thortveitite (scandium disilicate)
functional: r²SCAN+rVV10
electrons' distance to the next band at their edge: 0.76 eV
holes' least distance to the next band, among the states near their edge: 0.04 eV
hole mass in the lightest direction: 1.86 mₑ
hole mass in the heaviest direction: 7.64 mₑ
distance from the holes' edge to the other spin's: 0.00 eV
holes' distance to the next band at their edge: 0.50 eV

Lu2Ba2O5 (Pbam, no. 55)
functional: r2SCAN
electrons' distance to the next band at their edge: 0.38 eV
holes' least distance to the next band, among the states near their edge: 0.00 eV
hole mass in the lightest direction: 5.34 mₑ
hole mass in the heaviest direction: 7.94 mₑ
distance from the holes' edge to the other spin's: 0.00 eV
holes' distance to the next band at their edge: 0.11 eV

Cu2ZnSiTe2S2 (Fmm2)
functional: r2SCAN
electrons' distance to the next band at their edge: 1.74 eV
holes' least distance to the next band, among the states near their edge: 0.74 eV
hole mass in the lightest direction: 0.21 mₑ
hole mass in the heaviest direction: 3.11 mₑ
distance from the holes' edge to the other spin's: 0.00 eV
holes' distance to the next band at their edge: 0.82 eV

ScBiO4 (P2/c, no. 13)
functional: r²SCAN+rVV10
electrons' distance to the next band at their edge: 1.57 eV
holes' least distance to the next band, among the states near their edge: 0.00 eV
hole mass in the lightest direction: 1.86 mₑ
hole mass in the heaviest direction: 5.14 mₑ
distance from the holes' edge to the other spin's: 0.00 eV
holes' distance to the next band at their edge: 0.21 eV

BiNaO2 (C2/c, no. 15)
functional: r2SCAN
electrons' distance to the next band at their edge: 1.61 eV
holes' least distance to the next band, among the states near their edge: 0.65 eV
hole mass in the lightest direction: 0.45 mₑ
hole mass in the heaviest direction: 2.98 mₑ
distance from the holes' edge to the other spin's: 0.00 eV
holes' distance to the next band at their edge: 0.70 eV

thallium tantalum selenide (Tl3TaSe4) (I-43m, no. 217)
functional: r²SCAN+rVV10
electrons' distance to the next band at their edge: 0.15 eV
holes' least distance to the next band, among the states near their edge: 0.20 eV
hole mass in the lightest direction: 0.83 mₑ
hole mass in the heaviest direction: 0.83 mₑ
distance from the holes' edge to the other spin's: 0.00 eV
holes' distance to the next band at their edge: 0.41 eV

Sn2O3 (R-3)
functional: r2SCAN
electrons' distance to the next band at their edge: 1.37 eV
holes' least distance to the next band, among the states near their edge: 1.86 eV
hole mass in the lightest direction: 0.59 mₑ
hole mass in the heaviest direction: 1.03 mₑ
distance from the holes' edge to the other spin's: 0.00 eV
holes' distance to the next band at their edge: 2.01 eV

TaIrO4 (I41md, no. 109)
functional: r²SCAN+rVV10
electrons' distance to the next band at their edge: 0.44 eV
holes' least distance to the next band, among the states near their edge: 0.66 eV
hole mass in the lightest direction: 1.14 mₑ
hole mass in the heaviest direction: 1.39 mₑ
distance from the holes' edge to the other spin's: 0.00 eV
holes' distance to the next band at their edge: 1.02 eV

Tl2PbW2O8 (R-3m)
functional: r²SCAN+rVV10
electrons' distance to the next band at their edge: 0.85 eV
holes' least distance to the next band, among the states near their edge: 0.15 eV
hole mass in the lightest direction: 1.72 mₑ
hole mass in the heaviest direction: 4.97 mₑ
distance from the holes' edge to the other spin's: 0.00 eV
holes' distance to the next band at their edge: 0.35 eV

2H-copper scandium oxide
functional: r2SCAN
electrons' distance to the next band at their edge: 0.69 eV
holes' least distance to the next band, among the states near their edge: 0.00 eV
hole mass in the lightest direction: 2.38 mₑ
hole mass in the heaviest direction: 11.01 mₑ
distance from the holes' edge to the other spin's: 0.00 eV
holes' distance to the next band at their edge: 0.00 eV

BaBiO2Cl (Cmcm)
functional: r²SCAN+rVV10
electrons' distance to the next band at their edge: 0.82 eV
holes' least distance to the next band, among the states near their edge: 0.39 eV
hole mass in the lightest direction: 1.33 mₑ
hole mass in the heaviest direction: 29.63 mₑ
distance from the holes' edge to the other spin's: 0.00 eV
holes' distance to the next band at their edge: 0.46 eV

AlSmCaO4 (I4mm, no. 107)
functional: r²SCAN+rVV10
electrons' distance to the next band at their edge: 1.97 eV
holes' least distance to the next band, among the states near their edge: 0.21 eV
hole mass in the lightest direction: 0.84 mₑ
distance from the holes' edge to the other spin's: 0.00 eV
holes' distance to the next band at their edge: 0.62 eV

ilmenite-type cadmium metagermanate
functional: r2SCAN
electrons' distance to the next band at their edge: 4.30 eV
holes' least distance to the next band, among the states near their edge: 0.00 eV
hole mass in the lightest direction: 2.33 mₑ
hole mass in the heaviest direction: 3.57 mₑ
distance from the holes' edge to the other spin's: 0.00 eV
holes' distance to the next band at their edge: 0.36 eV

CaB2C6 (Fmm2)
functional: r2SCAN
electrons' distance to the next band at their edge: 2.71 eV
holes' least distance to the next band, among the states near their edge: 2.41 eV
hole mass in the lightest direction: 0.17 mₑ
hole mass in the heaviest direction: 31.96 mₑ
distance from the holes' edge to the other spin's: 0.00 eV
holes' distance to the next band at their edge: 2.91 eV

Ga4CdSb4Se (R3m, no. 160)
functional: r²SCAN+rVV10
electrons' distance to the next band at their edge: 0.26 eV
holes' least distance to the next band, among the states near their edge: 0.00 eV
hole mass in the lightest direction: 0.27 mₑ
hole mass in the heaviest direction: 4.00 mₑ
distance from the holes' edge to the other spin's: 0.00 eV
holes' distance to the next band at their edge: 0.00 eV

2H-cadmium(II) iodide (P-3m1, no. 164)
functional: r²SCAN+rVV10
electrons' distance to the next band at their edge: 2.76 eV
holes' least distance to the next band, among the states near their edge: 0.00 eV
hole mass in the lightest direction: 0.69 mₑ
hole mass in the heaviest direction: 2.56 mₑ
distance from the holes' edge to the other spin's: 0.00 eV
holes' distance to the next band at their edge: 0.26 eV

lithium gallium sulfide (LiGaS2) (Pna21, no. 33)
functional: r²SCAN+rVV10
electrons' distance to the next band at their edge: 0.48 eV
holes' least distance to the next band, among the states near their edge: 0.02 eV
hole mass in the lightest direction: 0.60 mₑ
hole mass in the heaviest direction: 2.16 mₑ
distance from the holes' edge to the other spin's: 0.00 eV
holes' distance to the next band at their edge: 0.08 eV

CaLa2SnO6 (R-3)
functional: r2SCAN
electrons' distance to the next band at their edge: 0.12 eV
holes' least distance to the next band, among the states near their edge: 0.29 eV
hole mass in the lightest direction: 1.29 mₑ
hole mass in the heaviest direction: 2.11 mₑ
distance from the holes' edge to the other spin's: 0.00 eV
holes' distance to the next band at their edge: 0.43 eV

CdZn2O3 (Cmc21)
functional: r2SCAN
electrons' distance to the next band at their edge: 4.41 eV
holes' least distance to the next band, among the states near their edge: 0.00 eV
hole mass in the lightest direction: 1.50 mₑ
hole mass in the heaviest direction: 2.68 mₑ
distance from the holes' edge to the other spin's: 0.00 eV
holes' distance to the next band at their edge: 0.01 eV

SmCsO2 (P63/mmc, no. 194)
functional: r2SCAN
electrons' distance to the next band at their edge: 0.78 eV
holes' least distance to the next band, among the states near their edge: 0.01 eV
hole mass in the lightest direction: 1.72 mₑ
hole mass in the heaviest direction: 3.49 mₑ
distance from the holes' edge to the other spin's: 0.00 eV
holes' distance to the next band at their edge: 0.11 eV

AlZnAsS (R3m, no. 160)
functional: r2SCAN
electrons' distance to the next band at their edge: 1.56 eV
holes' least distance to the next band, among the states near their edge: 0.00 eV
hole mass in the lightest direction: 0.39 mₑ
hole mass in the heaviest direction: 2.44 mₑ
distance from the holes' edge to the other spin's: 0.00 eV
holes' distance to the next band at their edge: 0.00 eV

Cu2AlBSe4 (I-4)
functional: r2SCAN
electrons' distance to the next band at their edge: 0.11 eV
holes' least distance to the next band, among the states near their edge: 0.09 eV
hole mass in the lightest direction: 0.69 mₑ
hole mass in the heaviest direction: 1.02 mₑ
distance from the holes' edge to the other spin's: 0.00 eV
holes' distance to the next band at their edge: 0.16 eV

HfTeO5 (C2/c)
functional: r2SCAN
electrons' distance to the next band at their edge: 2.31 eV
holes' least distance to the next band, among the states near their edge: 0.19 eV
hole mass in the lightest direction: 1.56 mₑ
hole mass in the heaviest direction: 4.90 mₑ
distance from the holes' edge to the other spin's: 0.00 eV
holes' distance to the next band at their edge: 0.34 eV

TaTl3Se2S2 (Fmm2, no. 42)
functional: r²SCAN+rVV10
electrons' distance to the next band at their edge: 0.18 eV
holes' least distance to the next band, among the states near their edge: 0.38 eV
hole mass in the lightest direction: 0.36 mₑ
hole mass in the heaviest direction: 1.96 mₑ
distance from the holes' edge to the other spin's: 0.00 eV
holes' distance to the next band at their edge: 0.43 eV